Simulation summary

At the r2SCAN meta-GGA level, the (210) surface plane of C15 Cr₂Ti (spin-paired calculation) shows a surface formation energy of 3.37 J/m².

According to DFT (PBEsol), C₆Hf₆Sn₄Ta₃ (P3̄m1, no. 164) has a bulk resistivity at room temperature of 24.2 μΩ-cm.

According to HSE06 hybrid DFT, Sc₂SrTe₄ (Pnma, no. 62) has a theoretical band-gap energy of 1.08 eV.

According to HSE06+D3, SiTe₂Th₂ (R3̄m, no. 166) has a density of 7.72 g/cc and a ΔE vs. competing phases of 269 meV atom⁻¹.

At the r2SCAN meta-GGA level, CoRh4Ge2 (P4/mmm) shows a volume of 14.2 Å^3/atom.

At the r2SCAN meta-GGA level, Ca₂As₂O₇ (dicalcium diarsenate) (C2, no. 5) shows a theoretical minimum direct energy gap of 4.48 eV.

At the HSE06 hybrid DFT level, SrB2O2S2 (Pbcn) shows a theoretical band-gap energy of 5.06 eV.

At the HSE06+D3 level, InSiTe3 (R-3) shows a theoretical band-gap energy of 1.18 eV.